Simulation summary

thermal ALD of CoSi2 on Co/Si-terminated CoSi2(110) from Co(EtCp)2, then SiH3Cl, doses: 10 Pa for 2 s then 100 Pa for 10 s, with 5 s purges | a mean-field microkinetic model on r2SCAN+rVV10//rev-vdW-DF2 (worse than guessing on published processes) (remark: this model missed its lab check; growth from the precursor alone may be false; the model has no sink for the precursor's carbon, so any that stays limits growth; saturation is unsure, as dense layers rebuild the surface; no growth of CoSi2, with solid SiC favoured; that may be false, as this functional puts deposition too far uphill) | net Co growth per cycle (100 °C) 0.00 atoms/nm² | net Si growth per cycle (100 °C) 0.00 atoms/nm² | net Co growth per cycle (300 °C) 0.00 atoms/nm² | net Si growth per cycle (300 °C) 0.00 atoms/nm² | net Co growth per cycle (400 °C) 0.00 atoms/nm² | net Si growth per cycle (400 °C) 0.00 atoms/nm²
thermally driven ALD of cobalt on cobalt (0001) with Co(C5H7O2)2, O₂ and CH₃OH dosed in that order, doses: 10 Pa for 2 s then 100 Pa for 10 s then 100 Pa for 10 s, with 5 s purges, acac: acetylacetonate | a mean-field microkinetic model on rev-vdW-DF2 (worse than guessing on published processes) (remark: this model missed its lab check; may miss an oxide, with no Hubbard U; the model has no sink for the precursor's carbon, so any that stays limits growth; saturation is unsure, as dense layers rebuild the surface; self-limited growth) | net Co growth per cycle (200 °C) 2.0 atoms/nm² | net Co growth per cycle (300 °C) 2.1 atoms/nm² | net Co growth per cycle (400 °C) 1.1 atoms/nm²